Calculated properties

crystal	theory	remark	result
Ta2O5-TiO2-Nb2O5 glass (molar ratio 35.2:59.2:5.6)	r2SCAN with HSE06's shift	a learned potential made the glass	calculated band gap energy by the Tauc method 4.24 eV; refractive index at 633 nm 2.213
amorphous Co50Fe26B15Hf9	r²SCAN	a learned potential made the glass	ρ 9.130 g/cm³; mean coordination number ⟨r⟩ 12.1; mean bond length ⟨d⟩ 2.515 Å; E_form -0.0365 eV atom⁻¹
amorphous La41Si35Al24 oxynitride with 20% N	a learned potential	-	ρ 4.496 g/cm³; atomic density 70.40 atoms/nm³; average cation coordination 5.32
ZnO-Ga2O3-WO3-SiO2 glass (molar ratio 58.1:11.7:22.3:7.8)	r²SCAN	a learned potential made the glass	low-frequency dielectric constant 10.6
Sb35Se33Te22Ge10 glass	r2SCAN+rVV10	a learned potential made the glass	ρ 5.396 g/cm³; Young's modulus of elasticity 19.6 GPa; mean coordination number ⟨r⟩ 2.68; mean bond length ⟨d⟩ 2.698 Å; E_form -0.0879 eV atom⁻¹
W74B26 glass	r²SCAN	a learned potential made the glass	ρ 16.87 g/cm³; E_form 0.150 eV atom⁻¹
Co57B24Fe19 glass	r²SCAN	a learned potential made the glass	ρ 8.001 g/cm³; mean coordination number ⟨r⟩ 12.1; mean bond length ⟨d⟩ 2.400 Å; E_form -0.000484 eV atom⁻¹
amorphous Ge37Sb32Te26Se5	r2SCAN+rVV10	a learned potential made the glass	ρ 5.667 g/cm³; Young's modulus of elasticity 33.5 GPa; mean coordination number ⟨r⟩ 3.14; mean bond length ⟨d⟩ 2.704 Å; E_form 0.0892 eV atom⁻¹
amorphous Cu45Zr19B18Pt18	r²SCAN	a learned potential made the glass	ρ 10.16 g/cm³; mean coordination number ⟨r⟩ 11.4; mean bond length ⟨d⟩ 2.633 Å; E_form -0.282 eV atom⁻¹
amorphous Ge30S45Te20Se5	r2SCAN+rVV10	a learned potential made the glass	ρ 3.601 g/cm³; Young's modulus of elasticity 17.0 GPa; mean coordination number ⟨r⟩ 2.60; mean bond length ⟨d⟩ 2.351 Å; E_form -0.184 eV atom⁻¹
S53.5As24Ge11.5Ga11 glass	a learned potential	-	ρ 3.266 g/cm³; atomic density 38.45 atoms/nm³; average coordination 2.754
amorphous Si70Al15B15 oxide	r2SCAN+rVV10	a learned potential made the glass	ρ 2.197 g/cm³; Young's modulus of elasticity 60.4 GPa; average cation CN 3.86; mean bond length ⟨d⟩ 1.609 Å; E_form -2.91 eV atom⁻¹
amorphous Hf51Ga27Zr15Ta7 oxide	r2SCAN with HSE06's shift	a learned potential made the glass	calculated band gap energy by the Tauc method 5.06 eV; refractive index at 633 nm 2.044
Co36Fe36B20Ga8 glass	r²SCAN	a learned potential made the glass	ρ 7.825 g/cm³; mean coordination number ⟨r⟩ 12.1; mean bond length ⟨d⟩ 2.455 Å; E_form -0.0163 eV atom⁻¹
Se56Ge23Sb21 glass	r²SCAN	a learned potential made the glass	low-frequency dielectric constant 23.8
Te52As30Ge18 glass	r2SCAN+rVV10	a learned potential made the glass	ρ 5.245 g/cm³; Young's modulus of elasticity 20.3 GPa; mean coordination number ⟨r⟩ 2.68; mean bond length ⟨d⟩ 2.614 Å; E_form 0.0809 eV atom⁻¹
Fe30Co28Ni22Zr20 glass	r²SCAN	a learned potential made the glass	ρ 7.993 g/cm³; mean coordination number ⟨r⟩ 12.4; mean bond length ⟨d⟩ 2.670 Å; E_form -0.0615 eV atom⁻¹
ZnO-GeO2-WO3-SiO2 glass (molar ratio 50:22:17:11)	r2SCAN with HSE06's shift	a learned potential made the glass	calculated band gap energy by the Tauc method 4.14 eV; refractive index at 633 nm 1.890
B0.37Si0.32Y0.31O0.66N0.66 glass	r2SCAN with HSE06's shift	a learned potential made the glass	calculated band gap energy by the Tauc method 4.54 eV; refractive index at 633 nm 1.926
S48Sb40Te12 glass	r2SCAN with HSE06's shift	a learned potential made the glass	refractive index at 1550 nm 3.134
As30Ge20Se50 glass	r2SCAN+rVV10	a learned potential made the glass	ρ 4.369 g/cm³; Young's modulus of elasticity 18.9 GPa; mean coordination number ⟨r⟩ 2.69; mean bond length ⟨d⟩ 2.421 Å; E_form -0.0875 eV atom⁻¹
Ge42S38Te20 glass	r2SCAN+rVV10	a learned potential made the glass	ρ 4.033 g/cm³; Young's modulus of elasticity 22.5 GPa; mean coordination number ⟨r⟩ 2.82; mean bond length ⟨d⟩ 2.422 Å; E_form -0.127 eV atom⁻¹
amorphous Si65La35 oxide	r²SCAN	a learned potential made the glass	low-frequency dielectric constant 10.0
As40Se60 glass	r²SCAN	a learned potential made the glass	low-frequency dielectric constant 10.8